Calculated properties

PET-OMat-S (machine-learned potential) predicts that TlInBi2S4 (R-3m) (2 + 2 superlattice) has a formation energy per atom of -0.39 eV atom⁻¹.
DFT-LDA predicts that Rb2Ga2SeTe3 (C2) has a formation energy per atom of -0.71 eV atom⁻¹.
HSE06 hybrid DFT predicts that KRbAu2 (P4/mmm) (remark: doubtful: it includes the strain energy of another functional's geometry) has a formation energy per atom of -0.21 eV atom⁻¹.
rVV10 gives Hf2S3Te (P3m1, trigonal) a formation energy per atom of -1.45 eV atom⁻¹.